DD-PBE0 on HSE06 geometries run on gallium nitride (GaN), Nᵢ, charge +2, spin 1/2, about C1 symmetry, nucleus: Ga with 4 N at 1.87 to 2.12 Å, 2.12 Å from the atom with the most spin finished: ⁶⁹Ga quadrupolar coupling constant C_Q = 89.4 MHz, net spin within the atom's Voronoi cell = 0.002 electrons
HSE06 hybrid DFT run on beta-gallium(III) oxide [C2/m], Na_Ga, charge -1, spin 1/2, on the Ga site with 6 O at a mean 2.00 Å, about C1 symmetry, nucleus: Ga with 4 O at 1.81 to 1.90 Å, 1.9 Å from the atom with the most spin finished: ⁶⁹Ga quadrupolar coupling constant C_Q = 26.4 MHz, quadrupolar asymmetry parameter η_Q = 0.43, net spin within the atom's Voronoi cell = -0.005 electrons, spin-up minus spin-down s occupation in the atom's PAW sphere = -0.005 electrons, p-orbital spin population in the atom's PAW sphere = -0.010 electrons, d-projected spin magnetization within the atom's PAW sphere = 0.006 electrons
r²SCAN on HSE06 geometries run on IGZO (InGaZnO₄) [P2/m], S_O, Ga and Zn ordered in rows, charge +1, spin 1/2, on the O site with 2 Ga and 2 Zn at a mean 2.03 Å, about Cs symmetry, nucleus: Ga with 3 O at 1.82 to 1.89 Å and 1 S at 2.25 Å, 2.25 Å from the atom with the most spin, mean of 2 alike (remark: this charge is never the stable one; the sign means little, as η is near 1) finished: ⁶⁹Ga quadrupolar coupling constant C_Q = -26.7 MHz